DFT results

β-Si3N4(0001) slab whose surface carries 6.0 F atoms and 6.0 NH species per nm², ligand transfer F* + AlCl(CH3)2 → Cl* + AlF(CH3)2, which hands Cl to a top Si atom (originally bonded to 3 N and 1 F), surface unit cell of 1.50 nm² by r2SCAN+rVV10 → interatomic Cl-Si distance in the activated complex (bond made by the reaction) 2.35 Å, interatomic Al-F distance in the activated complex (bond made by the reaction) 1.76 Å, Al-Cl separation at the saddle point (bond broken in the reaction) 2.30 Å, F-Si separation at the saddle point (bond broken in the reaction) 2.37 Å, minimum possible magnitude of the TS imaginary frequency 151 cm⁻¹